First-principles data

When the MoN (11$\bar{2}$0) (P6$_{3}$mc)/Li$_{2}$O (111) (Fm$\bar{3}$m) interface is calculated with r²SCAN+rVV10 (remark: this method failed a lab check: work of separation), the work of separation is 1.47 J/m².
When Cl as an interstitial at the interface of Ti3SiC2(0001) on 4H-SiC(0001) (3.05×10¹⁴ per cm²) is calculated with r²SCAN (remark: a lone dopant may differ; an idealized interface; this method failed its lab check on Si and Ge), the segregation energy (from the interior of 4H-SiC) is -5.81 eV, the segregation energy (from the interior of Ti3SiC2) is 1.22 eV, the partition energy (inside Ti3SiC2 less inside 4H-SiC) is -7.03 eV and the shift of the electron barrier (doped less clean) is -0.30 eV.
When the WIr$_{3}$/ZnO (000$\bar{1}$) interface is calculated with r²SCAN, the interface energy is 2.41 J/m².
When the YF$_{3}$ (010) (Pnma)/MgF$_{2}$ (110) (P4$_{2}$/mnm) interface is calculated with r²SCAN+rVV10, the work of separation is 0.80 J/m², the shortest distance across is 1.90 Å and the interface dipole is -0.82 eV.
We ran r²SCAN on TaTl/a-HfO$_{2}$ (remark: a learned potential made the glass) and found that its work function of the parted electrode is 3.808 eV and its unrelaxed work of separation is 0.622 J/m².
When the TaN (10$\bar{1}$0) (P$\bar{6}$m2)/CuInTe$_{2}$ (001) (I$\bar{4}$2d) interface is calculated with r²SCAN+rVV10, the shortest distance across is 2.16 Å and the interface dipole is -0.12 eV.
We ran r²SCAN on the VSi$_{2}$/ZnO (0001) interface and found that its interface energy is 0.15 J/m².
We ran dielectric-dependent PBE0 on the a-HfTiO$_{4}$/GaN insulator-semiconductor interface (remark: a learned potential made the glass) and found that its calculated insulator gap is 5.129 eV.